First-principles data

## K2Pb2AsSb (P3m1)
PBEsol+D3(BJ) results
calculated largest gap near EF: 0.311 eV
calculated gap between the highest occupied and lowest unoccupied levels: 0.311 eV

## 3R-GaSe, zirconium at the gallium position (site 1 of 2), 1/14 substitution
DD-r2SCANH results
M_tot per cell: 1 μB
largest single-site spin moment (m_max): 0.497 μB

## TaRuAu (I4mm), gallium at the gold position, 1/9 substitution
HSE06 results
ΔE_sub: -0.31 eV

## Li2CaPbCl6 (R3), Na substituting for Li (site 2 of 2), 1 in 8
CAM-B3LYP results
calculated largest gap near EF: 8.072 eV
calculated gap between the highest occupied and lowest unoccupied levels: 8.072 eV